First-principles data

[GGA-PBE] WMoSe4 [P-6m2], neutral Se vacancy (next to 3 Mo), under -1.2% of biaxial strain in the (0001) plane, 24-atom cell, from the pure elements (remark: doubtful: it includes the strain energy of another functional's geometry): formation energy = 2.35 eV
[LDA] Ti2ZrSSe5 [No. 156], Se_{i}^{0}, 36-atom cell, from the pure elements (remark: doubtful: it includes the strain energy of another functional's geometry): formation energy = 1.84 eV
[LDA] YSc3B8 [No. 191], C_{i}^{0}, 24-atom cell, from the pure elements (remark: doubtful: it includes the strain energy of another functional's geometry): formation energy = 2.00 eV
[GGA-PBEsol] NaBi3 [No. 194], V_{Bi}^{0}, 24-atom cell, Bi-rich: formation energy = 0.44 eV
[r²SCAN] In3GaN3As [No. 156], V_{Ga}^{0}, 32-atom cell, from the pure elements (remark: doubtful): formation energy = 3.28 eV
[MACE-MPA-0+D3(BJ) (machine-learned potential)] Bi5SbSeTe5 [No. 156], Sb_{i}^{0}, 36-atom cell, from the pure elements: formation energy = 1.79 eV
[r²SCAN] TaVN2 [P3], neutral V vacancy (site 3 of 3), 36-atom cell, from the pure elements: formation energy = 4.04 eV
[GGA-PBEsol] ordered Ga0.5Al0.5As0.5Sb0.5 [No. 6], Al_{As}^{0} (site 1 of 4), 32-atom cell, from the pure elements: formation energy = 2.57 eV
[GGA-PBE] KLiTa2O6 [Pmm2], neutral H interstitial, 30-atom cell, from the pure elements (remark: doubtful: it includes the strain energy of another functional's geometry): formation energy = 0.84 eV
[GGA-PBEsol] YAl2Ge2 [No. 164], V_{Y}^{0}, 30-atom cell, from the pure elements: formation energy = 2.66 eV
[GGA-PBEsol] NbO [No. 221], V_{O}^{0}, 24-atom cell, O-rich: formation energy = 6.05 eV
[PET-OMAD-S (machine-learned potential)] GeSb2SeTe3 [No. 160], Te_{Sb}^{0} (site 2 of 2), 28-atom cell, from the pure elements: formation energy = 0.04 eV
[SevenNet-0 (machine-learned potential)] MoSiC2 [No. 186], V_{Si}^{0}, 32-atom cell, from the pure elements: formation energy = 5.19 eV
[LDA] ordered In0.5Ga0.5P [No. 156], V_{P}^{0} (next to 4 In), 32-atom cell, from the pure elements: formation energy = 2.10 eV
[GGA-PBE] Ga2AlP3 [P3m1], neutral Ga vacancy (site 1 of 2), 24-atom cell, from the pure elements: formation energy = 4.18 eV
[GGA-PBE] ordered SiTe0.5S1.5 [No. 5], S_{Te}^{0}, 36-atom cell, from the pure elements: formation energy = -0.86 eV